DFT results

RPBE ΔSCF on r²SCAN+rVV10 geometries predicts that an N atom (bonded to 2 H and C, and to Ru of the surface; donating an H bond to O) of intact adsorbed (3-aminopropyl)triethoxysilane on Ru(0001), with a full layer of H in fcc hollows (coverage 0.63 per nm²) (remark: not checked against measurements; at best metastable, as a reacted form is lower) has a core-level N 1s binding-energy shift (relative to N bonded to 2 H and C in gaseous APTES, after adding the adsorbate-free surface's work function) of -0.52 eV. rev-vdW-DF2 gives the conversion of CH* + O* to OH* + C* on the Ir(100) slab (remark: this method missed its lab check) an activation barrier from the separately adsorbed reactants of 1.48 eV. DFT (r2SCAN) gives O diffusion in bulk fcc Ag (remark: this method missed its lab check) an activation energy including any defect formation of 0.47 eV. hybrid DFT (HSE06) gives the titanium-lithium pair (Ti(Hf)–Liᵢ) in monoclinic hafnium(IV) oxide (P2₁/c) (charge -1, spin 1, about C1 symmetry, nucleus: O with 3 Hf at 2.09 to 2.18 Å and 1 Ti at 2.19 Å, 2.19 Å from the atom with the most spin) a principal ¹⁷O hyperfine value (smallest in size) of 1.23 MHz, a principal ¹⁷O hyperfine value (middle in size) of 2.06 MHz, a principal ¹⁷O hyperfine value (largest in size) of 3.92 MHz and a core-polarization part of the isotropic ¹⁷O hyperfine coupling of 0.20 MHz. HISS predicts that V_O near the nitrided SiO₂/polar-face 4H-SiC interface (0.4 Å into the amorphous SiO2 from interface 1, the Si face, (0001), of 4H-SiC against nitrided SiO2, total charge +1, reaction: Si-H-Si → Si-Si + H on a nearby anion) (remark: one path at one site in one model; not checked against measurements) has a forward barrier of 2.05 eV, a reverse barrier of 1.42 eV and a reaction energy (final less initial state) of 0.63 eV. DFT-LDA gives Mg-Si co-doped wurtzite GaN with 8.33% Mg and 8.33% Si on the cation sites ((0001) film, +2% biaxial strain, one Ga₄₀Mg₄Si₄N₄₈ SQS, single-domain) (remark: not checked against measurements) an elastic constant C11 of 318 GPa, an elastic constant C12 of 104 GPa, an elastic constant C13 of 93 GPa, an elastic constant C33 of 342 GPa and an elastic constant C44 of 96 GPa. DFT (r2SCAN) predicts that an O atom (bonded to 2 Ga and 1 Zn; 3.59 Å from the defect) at an O vacancy (charge 0; the missing O was bonded to 2 In, 1 Ga and 1 Zn; nearest metals In at 1.7 Å, Ga at 1.8 Å, Zn at 2.2 Å, In at 2.4 Å and In at 3.4 Å) in amorphous oxide with a metal composition of In:Ga:Zn = 3:2:1 (remark: not checked against measurements; a learned potential made the glass; with the core hole its sign may differ) has an initial-state O 1s binding-energy shift (relative to its element's mean in the defect-free film) of -0.03 eV and an initial-state O 1s binding-energy shift (relative to the same atom without the defect) of 0.00 eV. one-shot HSE06 on r²SCAN+rVV10 orbitals and geometries gives a free-standing wurtzite (P6_3mc) GaN(0001) slab with 3 cation layers ((2×2) cell, OH⁻(ads) on the (+) face, H⁺(ads) on the (−) face, 3 of each per 35 Å²) (remark: not checked against measurements; sensitive to the arrangement of H; the k-mesh can miss a band edge) an ionisation energy (polarization's positive face) of 5.62 eV and an electron affinity (polarization's positive face) of 2.50 eV.